First-principles data

CoGa deposited on CdZnTe$_2$(001); r2SCAN meta-GGA; interface energy E$_{int}$: 0.77 J/m2
film of Bi$_2$O$_2$S(110) on Ba$_2$PbO$_4$(112); r²SCAN+rVV10; work of separation W$_{sep}$: 0.80 J/m2; smallest cross-interface atomic separation: 2.30 angstrom; dipole-induced potential shift at the interface: 0.35 eV
amorphous Mg2Y2O5 on monolayer WSe2; r2SCAN meta-GGA (remark: a learned potential made the glass; this method failed its lab check); insulator mass density ρ: 4.183 g/cm^3; high-frequency dielectric constant of the insulator: 3.437
Fd-3m NdPt2(110) on Fm-3m K2SnCl6(110); r²SCAN+rVV10; smallest cross-interface atomic separation: 2.49 angstrom; dipole-induced potential shift at the interface: -1.21 eV
film of CaF$_2$(111) on Ag(111); r²SCAN+rVV10 (remark: an idealized interface; this method failed its lab check); inverse interfacial capacitance density in the static limit: 1.4 m²/F; interface contribution to EOT (relaxed ions): 0.5 angstrom
monolayer WSi$_2$N$_4$ supported on TaN(110); r²SCAN+rVV10 (remark: the sheet didn't stay whole); W$_{ad}$ (unrelaxed): 1.427 J/m2; vertical separation d$_z$ at the interface: 2.507 angstrom; contact work function: 4.211 eV; change in E$_{vac}$ after adding the 2D layer: -0.778 eV
BiRe gate on a-HfSiO$_4$; r2SCAN meta-GGA (remark: a learned potential made the glass); Φ$_m$ of the separated electrode: 3.964 eV; W$_{sep}$ (unrelaxed): 0.117 J/m2
InAs0.125P0.4375Sb0.4375/InP0.625Sb0.375 on GaSb(001); HSE06+SOC; CBO (InP$_{0.625}$Sb$_{0.375}$ − InAs$_{0.125}$P$_{0.4375}$Sb$_{0.4375}$): 0.034 eV; VBO (InAs$_{0.125}$P$_{0.4375}$Sb$_{0.4375}$ − InP$_{0.625}$Sb$_{0.375}$): 0.084 eV; calculated E$_g$(InAs$_{0.125}$P$_{0.4375}$Sb$_{0.4375}$): 0.414 eV; calculated E$_g$(InP$_{0.625}$Sb$_{0.375}$): 0.531 eV
junction between NaTaO$_3$ and Ba$_x$Pb$_{1-x}$TiO$_3$ (x = 0.5), (001) orientation, at the in-plane lattice constant of NaTaO$_3$; a dielectric-dependent hybrid+SOC (remark: this method failed a lab check: barrier for electrons); CBO (Ba$_{0.5}$Pb$_{0.5}$TiO$_3$ − NaTaO$_3$): -0.600 eV
Pmmn CuTe(001) on I-42d CuInTe2(001); r²SCAN+rVV10 with HSE06 band edges (remark: this method failed a lab check: a barrier's change between two metals on one substrate); Schottky barrier height for electrons: 0.05 eV; Schottky barrier height for holes: 0.78 eV
ScRh on Si(001); r2SCAN meta-GGA; interface energy E$_{int}$: 0.39 J/m2
Ibam SiSe2(010) on P63mc InN(11-20); r²SCAN+rVV10; work of separation W$_{sep}$: 0.45 J/m2; smallest cross-interface atomic separation: 2.97 angstrom; dipole-induced potential shift at the interface: -0.73 eV